## Cl6HgPdRb2 (space group #139)
HSEsol results
theoretical least direct gap: 2.73 eV
density: 4.02 g/cm³
energy above competing phases: 34 meV/atom

## B2Be11C4Si (space group #59)
HSE06 results
theoretical band gap: 0.72 eV

## trigonal GST-147
r²SCAN+rVV10 results
volume: 31.7 Å³/atom

## Tl4TiO4 (space group Cm)
HSE06 results
theoretical band gap: 1.32 eV